Calculated properties

| Formula | Space group | Theory | Remark | Directionally averaged hole effective mass (harmonic mean) [mₑ] |
|---|---|---|---|---|
| orthorhombic F4 Nb3 O8 Ta1 | Pmm2, orthorhombic | GGA-PBEsol | doubtful | 1.389 |